DFT results

A complex of zirconium incorporated on the hafnium sublattice and an oxygen monovacancy in ferroelectric orthorhombic hafnium oxide (charge +1, spin 1/2, on the O site with 3 Hf at a mean 2.10 Å, about C1 symmetry, nucleus: Hf with 6 O at 2.03 to 2.18 Å, 3.88 Å from the atom with the most spin) was studied in hybrid DFT (HSE06) (remark: the electron may be partly the host's own; the isotropic part lacks core polarization), where its isotropic hyperfine coupling constant of ¹⁷⁷Hf equals 95.5 MHz and its dipolar ¹⁷⁷Hf hyperfine coupling constant T (A∥ = a_iso + 2T) equals 7.76 MHz.